First-principles data

r2SCAN+rVV10, an upper bound predicts that Mg4CdSe5 (Cmc21) has a polarisation reversal barrier of 59.1 meV/atom.